hcp Au (P63/mmc)
functional: PBEsol
bulk modulus: 173 GPa
measured: Au (Fm-3m): bulk modulus = 171 GPa

AlW7 (#65)
functional: PBEsol
bulk modulus: 287 GPa

γ-CuCl
functional: rSCAN
bulk modulus: 58 GPa
measured: bulk modulus = 39.3 GPa (sphalerite)

CdI2 (#166)
functional: PBE+D3(BJ)
bulk modulus: 18 GPa
measured: CdI2 (phase not stated): bulk modulus = 17.4 GPa

PbSi5 (#156)
functional: PET-OMat-S (machine-learned potential)
bulk modulus: 66 GPa

gamma′-Fe4C
functional: PBE
bulk modulus: 236 GPa

HfTiV2N4 (P2/m)
functional: GFN1-xTB (tight binding)
remark: doubtful: it relaxed to a cell whose proportions differ from the given one's by over 8%
bulk modulus: 207 GPa

Cd2ZnS3 (#156), cell parameters taken from Cd2ZnSe3
functional: PBE
bulk modulus: 29 GPa